We ran the Bethe-Salpeter equation (on r2SCAN's bands, from HSE06's gap) on NaAcO2 (space group P21/c, monoclinic) (gap: HSE06) and found that its optical gap (first bright exciton, based on the HSE06 fundamental gap) is 4.40 eV.

When Cs5KTi2O7 (space group P21, monoclinic) (gap: HSE06) is calculated with the Bethe-Salpeter equation (on r2SCAN's bands, from HSE06's gap), the optical gap (first bright exciton, based on the HSE06 fundamental gap) is 3.95 eV.